DFT results

We ran r2SCAN+rVV10 on polar orthorhombic (Pca21) HfO2 with Fe on 12.5% of the cation sites and compensating vacancies on 3.12% of the O sites (stress-free, one quasi-random Hf28Fe4O62 cell, uniform polarization reversal with oxygen crossing the cation planes, through Pbcm) (remark: includes an atom's hop to another site) and found that its average anion displacement during polarization switching, measured against the cations is 0.763 angstrom and its path-averaged Z* per anion is -2.02 e.
We ran r2SCAN+rVV10 on polar orthorhombic (Pca21) HfO2 with uncompensated vacancies on 4.69% of the O sites (stress-free, Hf32O61 cell, uniform polarization reversal with oxygen crossing the cation planes, through Pbcm) and found that its average anion displacement during polarization switching, measured against the cations is 0.694 angstrom and its path-averaged Z* per anion is -2.05 e.
We ran r2SCAN+rVV10 on polar orthorhombic (Pca21) Hf0.5Zr0.5O2 with Ce on 12.5% of the cation sites (stress-free, one quasi-random Hf14Zr14Ce4O64 cell, uniform polarization reversal through the tetragonal structure) and found that its average anion displacement during polarization switching, measured against the cations is 0.537 angstrom and its path-averaged Z* per anion is -1.94 e.
We ran r2SCAN+rVV10 on the polar Pca2₁ phase of ZrO2 with 6.25 cat.% Sc and compensating vacancies on 1.56% of O sites ((111) film, +3% biaxial strain, Zr30Sc2O63 SQS cell, homogeneous polarization switching via Pbcm with O crossing the cation planes) (remark: the polar phase is strongly distorted) and found that its average anion displacement during polarization switching, measured against the cations is 0.834 angstrom and its path-averaged Z* per anion is -2.01 e.
When polar orthorhombic (Pca21) Hf0.5Zr0.5O2 with Ca on 3.12% of the cation sites and compensating vacancies on 1.56% of the O sites ((111) film at -3% biaxial strain, one quasi-random Zr16Hf15CaO63 cell, uniform polarization reversal with the polar and spacer layers swapping roles) is calculated with r2SCAN+rVV10, the average anion displacement during polarization switching, measured against the cations is 0.536 angstrom and the path-averaged Z* per anion is -1.98 e.
We ran r2SCAN+rVV10 on cation-codoped polar orthorhombic ZrO2 containing Y (6.25% of cation sites) and Ta (6.25% of cation sites) ((001) film, -2% biaxial strain, Zr28Y2Ta2O64 SQS cell, homogeneous polarization switching via Pbcm with O crossing the cation planes) and found that its average anion displacement during polarization switching, measured against the cations is 0.687 angstrom and its path-averaged Z* per anion is -1.96 e.
We ran r2SCAN+rVV10 on Pca2₁ HfO2 with 6.25% Ce on the cation sites ((001) film with εxx = εyy = -3% in the film plane, one Hf30Ce2O64 SQS supercell, all polar units switched together via the tetragonal phase) and found that its average anion displacement during polarization switching, measured against the cations is 0.595 angstrom and its path-averaged Z* per anion is -2.05 e.
When Zn and Ti co-doped wurtzite AlN (25% and 25% of cation sites, respectively) (zero stress, one Al24Zn12Ti12N48 SQS supercell, coherent switching path through the planar layered-hexagonal structure) is calculated with r2SCAN+rVV10, the average anion displacement during polarization switching, measured against the cations is 1.168 angstrom and the path-averaged Z* per anion is -2.98 e.